DFT results

compound; system; method; remark; result
amorphous SiO2 with 4.1 OH per 100 Å² of surface; "reaction O-H* + Ru(EtCp)2 → O-Ru(EtCp)* + EtCpH (Ru(EtCp)2 = bis(ethylcyclopentadienyl)ruthenium) at a full inhibitor layer of phenylphosphonic acid (bound by PhPO3H2 + OH* → PC6H6O3* + H2O; 3.4 per nm²), less one molecule per cell,, 1.45 nm² cell, gas at 10 Pa"; transition-state theory on ωB97M-V//r²SCAN+rVV10; "not checked against measurements; from a constrained structure, not a true saddle; one patch of a glass that a learned potential made; the separated products may be too high; the slab has a lower form; with estimated vibrations"; "log10(r_net / s⁻¹) per site at 150 °C, competing reactions neglected -23.1; log10(r_net / s⁻¹) per site at 250 °C, competing reactions neglected -19.4; log10(r_net / s⁻¹) per site at 350 °C, competing reactions neglected -16.8"
amorphous HfO2 with 6.7 OH per 100 Å² of surface; "reaction C7H5O2* + H* → PhCOOH at a full inhibitor layer of benzoic acid (bound by PhCOOH + OH* → C7H5O2* + H2O; 5.0 per nm²), 1.19 nm² cell"; transition-state theory on r²SCAN+rVV10; "this method missed its lab check on layers' densities and losses; one patch of a glass that a learned potential made; the loss may only thin the layer"; "log10(r_net / s⁻¹) per site at 150 °C, competing reactions neglected -1.1; log10(r_net / s⁻¹) per site at 250 °C, competing reactions neglected 2.8; log10(r_net / s⁻¹) per site at 350 °C, competing reactions neglected 5.5; log10(r_net / s⁻¹) per site at 450 °C, competing reactions neglected 7.3"
pristine TiN(100); "reaction EtI → C2H4I* + H* (by C-H scission, with the H going to the surface's N; EtI = iodoethane), 1.16 nm² cell, gas at 10 Pa"; transition-state theory on r²SCAN+rVV10; "this method missed its lab check on sticking probabilities; a lower path may exist; the product can fall back, so it assumes a further step that takes 1 s; with estimated vibrations"; "log10(r_net / s⁻¹) per site at 150 °C, competing reactions neglected -14.2; log10(r_net / s⁻¹) per site at 250 °C, competing reactions neglected -13.9; log10(r_net / s⁻¹) per site at 350 °C, competing reactions neglected -13.7; log10(r_net / s⁻¹) per site at 450 °C, competing reactions neglected -13.5"
clean Ru(0001); "reaction [C6H6N]* + HfCp2Me2 → Me* + [C6H6N]Hf(C5H5)2Me* (HfCp2Me2 = bis(cyclopentadienyl)dimethylhafnium) at a full inhibitor layer of aniline (bound by aniline → C6H6N* + ½ H2; 1.9 per nm²), 1.57 nm² cell, gas at 10 Pa"; transition-state theory on r²SCAN+rVV10; "not checked against measurements; from a constrained structure, not a true saddle; the product can fall back, so it assumes a further step that takes 1 s; with estimated vibrations"; "log10(r_net / s⁻¹) per site at 150 °C, competing reactions neglected 4.0; log10(r_net / s⁻¹) per site at 250 °C, competing reactions neglected 1.0; log10(r_net / s⁻¹) per site at 350 °C, competing reactions neglected -1.5"
clean Cu(111); "reaction SiH3(NSi2H6) → SiH2(NSi2H6)* + H* at a full inhibitor layer of butanethiol (bound by BuSH → C4H9S* + ½ H2; 6.1 per nm²), less one molecule per cell,, 1.48 nm² cell, gas at 10 Pa"; transition-state theory on rev-vdW-DF2//r²SCAN+rVV10; "not checked against measurements; assumes that the H is carried off; from a constrained structure, not a true saddle; the top may be a constrained point on the way into the layer; with estimated vibrations"; "log10(r_net / s⁻¹) per site at 150 °C, competing reactions neglected -6.0; log10(r_net / s⁻¹) per site at 250 °C, competing reactions neglected -5.3; log10(r_net / s⁻¹) per site at 350 °C, competing reactions neglected -4.7"
W(110)-(2×1)-O (0.5 ML, threefold hollow sites); "reaction [C4H9S]* + HfCl4 → Cl* + [C4H9S]HfCl3* at a full inhibitor layer of butanethiol (bound by BuSH → C4H9S* + ½ H2; 5.3 per nm²), less one molecule per cell,, 1.70 nm² cell, gas at 10 Pa"; transition-state theory on optB88-vdW//r²SCAN+rVV10; "not checked against measurements; from a constrained structure, not a true saddle; the product can fall back, so it assumes a further step that takes 1 s; the reference layer relaxed to a lower form; the top may be a constrained point on the way into the layer; with estimated vibrations"; "log10(r_net / s⁻¹) per site at 150 °C, competing reactions neglected -8.8; log10(r_net / s⁻¹) per site at 250 °C, competing reactions neglected -7.3; log10(r_net / s⁻¹) per site at 350 °C, competing reactions neglected -7.8"